Calculated properties

AlFe2Pt3 (space group Cmmm, #65), neutral aluminum vacancy defect, 36 atoms per supercell, pure elements as reference; PET-OMat-S (machine-learned potential); formation enthalpy: 2.1 eV
AlCr7Ta3V (space group P3m1, #156), neutral tantalum vacancy defect (next to 1 Al, 12 Cr and 3 Ta), 36 atoms per supercell, pure elements as reference; PET-OMat-S (machine-learned potential); formation enthalpy: 4.7 eV
TaVPt6 (space group P4/mmm), neutral Pt-on-Ta antisite, 32-atom cell; DFT-r2SCAN; mean density of states in a window of roughly ±0.4 eV centred on EF: 0.673 states/eV per atom; spin polarization near the Fermi level: 40.48 %; total spin moment per cell: 5.763 Bohr magnetons; max. atomic spin moment ms: 1.929 Bohr magnetons
Li5Tl2 (space group R-3m); r2SCAN+rVV10; mean density of states in a window of roughly ±0.4 eV centred on EF: 0.334 states/eV per atom